{"compound": "Sn2S2SeTe", "space_group": "P3m1, No. 156", "system": "-2% equibiaxial strain in (0001)", "method": "PBE+D3(BJ)", "N(E) within ~0.2 eV of EF [states/eV per atom]": 0.262, "strain energy [meV atom⁻¹]": 7.420, "average in-plane stress (σxx + σyy)/2 (tensile > 0) [GPa]": -2.431}
{"compound": "Nb2V2Mg2O9", "space_group": "P-3c1, No. 165", "method": "r2SCAN", "highest spin moment of any atom [Bohr magnetons]": 2.450}
{"compound": "SrPbAsBr", "space_group": "Pmm2", "system": "on the lattice of SrPbAsI", "method": "PBE+D3(BJ)", "average nearest-neighbor distance [Å]": 2.880, "⟨dNN⟩ (Br site, 2-fold coordination) [Å]": 2.964}
{"compound": "L12 PtPd3", "method": "PBE", "mean atomic volume [Å³ per atom]": 15.3}
{"compound": "SnTi2Ba3O9", "space_group": "Cmm2, No. 35", "method": "SevenNet-l3i5 (machine-learned potential)", "formation enthalpy [eV atom⁻¹]": -2.79}
{"compound": "Al4TeSe2S", "system": "2D sheet, uniaxially strained in-plane by +1%, normal to a shortest lattice vector", "method": "PBEsol", "lattice constant a [Å]": 3.757, "b [Å]": 6.562, "average nearest-neighbor distance [Å]": 2.434, "vertical distance between the top and bottom atoms [Å]": 5.105, "shortest Te nearest-neighbour distance [Å]": 2.619, "maximum first-shell bond length around tellurium [Å]": 2.638}
{"compound": "Al2NP", "space_group": "R3m", "method": "r2SCAN", "remark": "without LO-TO splitting", "highest phonon wavenumber at q = 0 (without LO–TO splitting) [cm-1]": 662}
{"compound": "Hf3ZrS8", "space_group": "C2/m", "method": "PET-OMat-S+D3(BJ) (machine-learned potential)", "mean atomic volume [Å³ per atom]": 21.5}